- clean (0001)-oriented α-Al2O3 surface, surface Al atom (bonded to 3 O, and to S of the adsorbate; 0.3 Å above the adsorbate-free surface's top heavy atom) beside intact adsorbed EtSH, 0.73 nm⁻² coverage: PBEsol ΔSCF on r2SCAN+rVV10 geometries (remark: its lab check passed, but had no case like this) EB(Al 2p3/2) − EB(substrate Al 2p3/2) -0.16 eV